First-principles data

r²SCAN molecular dynamics gives one impact of a neutral 50 eV Ar atom on isolated graphene monolayer (incident at 55° from the normal, on a line that passes 1.92 Å from C at the top and 1.27 Å from C at the top, slab at 0 K) (remark: one trajectory, not a mean) a kinetic energy of the remaining atoms at the end of the simulation (155 fs) of 13.48 eV, a ΔE<sub>pot</sub> at end of run (155 fs) of 9.47 eV and a heat carried away to the surrounding material via damping during the entire 155 fs simulation of 2.66 eV. r²SCAN molecular dynamics predicts that one impact of a neutral 35 eV Ar atom on Mo(110) surface with θ_O = 0.5 ML in threefold hollow sites and (2×1) order (incident along the normal, aimed at a point 0.1 Å from the highest Mo atom, on a line that passes 1.77 Å from O 1.1 Å above the top and 1.78 Å from O 1.1 Å above the top, slab at 0 K) (remark: one trajectory, not a mean) has a kinetic energy of the remaining atoms at the end of the simulation (399 fs) of 5.91 eV, a ΔE<sub>pot</sub> at end of run (399 fs) of 10.23 eV and a heat carried away to the surrounding material via damping during the entire 399 fs simulation of 8.28 eV. r²SCAN molecular dynamics predicts that one impact of a neutral 25 eV Ar atom on β-Si3N4(0001) with 6.0 NH2 and 6.0 NH per nm², after 6.0 exchanges per nm² of NH2 for Cl (incident along the normal, on a line that passes 0.08 Å from H 0.7 Å above the top and 0.49 Å from N 0.1 Å below the top, slab at 0 K) (remark: one trajectory, not a mean) has a kinetic energy of the remaining atoms at the end of the simulation (293 fs) of 4.35 eV, a ΔE<sub>pot</sub> at end of run (293 fs) of 6.29 eV and a heat carried away to the surrounding material via damping during the entire 293 fs simulation of 10.58 eV.